Mo4S2TeSe5 in Pm / r²SCAN+rVV10 (remark: doubtful) / electron band mass: 0.69 mₑ